Simulation summary

Within r2SCAN, magnesium replacing gallium (Mg_Ga) in GaN (charge -1, C3v symmetry) is found to have a mean distance from Mg to 4 N neighbours (for the defect's Mg) of 2.031 Å and a net spin moment of 0 μB.